First-principles data

glassy InGaZnO4, O atom (neighbours Ga at 1.85 Å (which has 4 O), Ga at 1.93 Å (5 O), In at 2.09 Å (4 O)), quenched structure 7, no defects, broadening of 1 eV, energy axis shifted so the ZnO peak matches experiment by r2SCAN with half a core hole (remark: such values missed their lab check; a learned potential made the glass) → oxygen K-edge XAS onset (0.25 Mb cross-section threshold) 531.99 eV, O K-edge XAS intensity-weighted average energy (IWAE, 528–548 eV) 538.91 eV, oxygen K-edge absorption peak energy (1st of 2 peaks) 536.8 eV, absorption peak position E_peak at the O K edge (peak 2 of 2) 546.4 eV